At the r2SCAN+rVV10 on a learned potential's paths level, Al vacancy migration in Al<sub>2</sub>SbAs (P-4m2, #115) (ion charge: 3, path: the easiest) shows a migration energy of 1.28 eV. At the r2SCAN+U level, the HfVO<sub>4</sub>(010) surface (C2/m, #12) (terminated by HfVO<sub>4</sub> over HfVO<sub>4</sub>) shows an occupied surface-state level above the bulk VBM of 0.29 eV and a tensile surface stress τ averaged over in-plane directions of 2.0 N/m. At the r2SCAN with HSE06 band edges level, an O vacancy defect in BaMgO<sub>2</sub> (Cmcm, #63) (site 4a at 0 0 0) (remark: further charges may be stable) shows a ZPL for capture of a valence-band hole (initial charge state +1) of 2.38 eV, a relaxation energy E<sub>rel</sub> (hole capture, initial charge +1) of 1.01 eV, an average phonon energy ⟨ħω⟩ for hole trapping at a defect of charge +1 of 43 meV, a lower bound to the Huang-Rhys S factor for hole capture at a centre in charge state +1 of 23.4, a classical barrier for nonradiative hole capture in charge state +1 of 0.46 eV and an E<sub>em</sub> (radiative h⁺ capture, initial charge +1) of 1.36 eV. At the r2SCAN+rVV10 level, HgSb<sub>2</sub>Se<sub>2</sub>Cl<sub>2</sub> (C2/m, #12) shows an electron affinity of the monolayer of 5.57 eV, an out-of-plane distance between a layer's outermost nuclei of 5.96 Å, a repeat distance per layer in the bulk of 5.77 Å and a closest interlayer contact distance of 3.40 Å. At the HSE06 hybrid DFT level, the Sr<sub>5</sub>Cu<sub>2</sub>O<sub>8</sub>(100) surface (I4/mmm, #139) (terminated by SrCu<sub>2</sub>O<sub>4</sub> over Sr<sub>2</sub>O<sub>2</sub>, from the bulk band edges) shows an ionization energy of 5.94 eV. At the r2SCAN with HSE06 band edges level, a substitutional N impurity at the S site in AgMg<sub>2</sub>InS<sub>4</sub> (I-42m, #121) shows a number of singly occupied orbitals in the +2 charge state of 1, a number of singly occupied orbitals in the +1 charge state of 0.00, a number of singly occupied orbitals in the 0 charge state of 1 and a number of singly occupied orbitals in the -1 charge state of 0.00. According to r2SCAN+rVV10 with HSE06 band edges, Ge<sub>2</sub>SeS (P2<sub>1</sub>/m, #11) has an E<sub>C</sub> − E<sub>F</sub> at the n-type dopability limit of 0.63 eV. At the r2SCAN+U level, the (112) face of sodium ferrate(IV) (Na<sub>4</sub>FeO<sub>4</sub>) (P-1, #2) (terminated by O (out of NaO) over Na, Na (out of NaO) and NaFe, from the bulk band edges) shows an ionization energy of 4.41 eV.